{"formula": "hexagonal Cr3Fe3GeAs2", "sg": "P-62m", "case": "(10-10) surface plane, 5.1 Å film", "xc": "r2SCAN", "remark": "doubtful", "surface energy [J/m2]": 1.33}
{"formula": "tetragonal IrPt", "sg": "P4/nmm", "xc": "r2SCAN", "volume [Å³/atom]": 14.8}
{"formula": "monoclinic TiSi4C5", "sg": "Cm", "case": "neutral C vacancy defect (v_C) (site 4 of 5), 30-atom cell", "xc": "r2SCAN", "mean outward shift of the defect site's first shell of neighbours [Å]": -0.049, "largest shift of a host atom [Å]": 0.292}
{"formula": "orthorhombic MgCu2SiS2Se2", "sg": "Fmm2", "xc": "BEEF-vdW", "mean electron mass [m_e]": 0.20}